First-principles data

r2SCAN predicts that Al2VS4 [C2/m, monoclinic] has a bulk/shear modulus ratio of 1.75, a speed of sound (longitudinal) of 6.77 km s⁻¹, a shear-wave speed c_s of 3.85 km s⁻¹, an average acoustic velocity of 4.28 km s⁻¹, a Debye temperature θ_D of 494 K and a minimum phonon thermal conductivity of 1.2 W/(m·K).